[r²SCAN] orthorhombic Zn9Ni2Y3 in Immm, No. 71: ρ = 6.89 g/cm³, formation energy with respect to competing phases = 35 meV/atom, E_coh = 2.87 eV/atom, N(E_F) = 0.59 per eV per atom
[r²SCAN] Rb2GeTeO6 in R3: ρ = 5.01 g/cm³, formation energy with respect to competing phases = 29 meV/atom, E_coh = 4.07 eV/atom
[r²SCAN] monoclinic Ir8Fe3 in C2/m, No. 12: ρ = 18.77 g/cm³, formation energy with respect to competing phases = 27 meV/atom, E_coh = 6.55 eV/atom, N(E_F) = 0.68 per eV per atom
[r2SCAN+rVV10] monoclinic Ba2S3 in C2/m, No. 12: ρ = 4.16 g/cm³, formation energy with respect to competing phases = 119 meV/atom, E_coh = 4.62 eV/atom; vs observed: Ba2S3 (I41md): density = 4.13 g/cm³ (single crystal, X-ray density, X-ray diffraction)
[r2SCAN+rVV10] monoclinic Al2CaO4 in P21/m, No. 11: ρ = 3.66 g/cm³, formation energy with respect to competing phases = -16 meV/atom, E_coh = 6.40 eV/atom; vs observed: Al2CaO4 (orthorhombic): density = 2.98 g/cm³ (single crystal)
[r2SCAN+U] SrCrF4 in I4/mcm: ρ = 4.07 g/cm³, formation energy with respect to competing phases = -6 meV/atom; vs observed: SrCrF4 (I-4c2): density = 4.07 g/cm³ (X-ray density, X-ray diffraction)
[r2SCAN+rVV10] monoclinic Ge2TeS2 in Cc, No. 9: ρ = 3.44 g/cm³, formation energy with respect to competing phases = 159 meV/atom, E_coh = 3.46 eV/atom
[r2SCAN+rVV10] tetragonal AlLiTe2 in I-42d, No. 122: ρ = 4.05 g/cm³, formation energy with respect to competing phases = -56 meV/atom, E_coh = 3.42 eV/atom
[r²SCAN] tetragonal Fe3YBa2O8 in P4/mmm, No. 123: ρ = 6.07 g/cm³, formation energy with respect to competing phases = 10 meV/atom, E_coh = 5.73 eV/atom
[r²SCAN] orthorhombic Co5BaAs3 in Cmcm, No. 63: ρ = 7.69 g/cm³, formation energy with respect to competing phases = 92 meV/atom, E_coh = 4.11 eV/atom, N(E_F) = 0.50 per eV per atom
[r²SCAN] NaLuTi2O6 in Pmn21: ρ = 6.01 g/cm³, formation energy with respect to competing phases = 1 meV/atom, E_coh = 6.48 eV/atom
[r²SCAN] ThFeAl in C2/m: ρ = 8.79 g/cm³, formation energy with respect to competing phases = 54 meV/atom, E_coh = 4.94 eV/atom, N(E_F) = 0.63 per eV per atom
[r²SCAN] orthorhombic FeMo6Ta5 in Immm, No. 71: ρ = 13.10 g/cm³, formation energy with respect to competing phases = 102 meV/atom, E_coh = 6.60 eV/atom, N(E_F) = 0.60 per eV per atom
[r2SCAN+rVV10] ZrSn2Se4 in Pbam: ρ = 5.36 g/cm³, formation energy with respect to competing phases = 37 meV/atom, E_coh = 4.28 eV/atom
[r²SCAN] orthorhombic CoNb2B2 in Immm, No. 71: ρ = 7.99 g/cm³, formation energy with respect to competing phases = 42 meV/atom, E_coh = 6.61 eV/atom, N(E_F) = 0.44 per eV per atom
[r2SCAN+U] orthorhombic V10SrO15 in Cmce, No. 64: ρ = 5.00 g/cm³, formation energy with respect to competing phases = -17 meV/atom